When a free-standing (011) film of 8 cation layers cut from polar orthorhombic (Pca21) HfO2 (polar axis c, with 2 H2O taken up on each face per 37 Å² cell) is calculated with r²SCAN+rVV10 (remark: not checked against measurements), the effective coordination number in cation layer 1 (counted from the polarization's positive face) is 6.3, the effective coordination number in cation layer 2 (counted from the polarization's positive face) is 6.9, the effective coordination number in cation layer 3 (counted from the polarization's positive face) is 6.4, the effective coordination number in cation layer 4 (counted from the polarization's positive face) is 6.5, the effective coordination number in cation layer 5 (counted from the polarization's positive face) is 6.4 and the effective coordination number in cation layer 6 (counted from the polarization's positive face) is 6.7.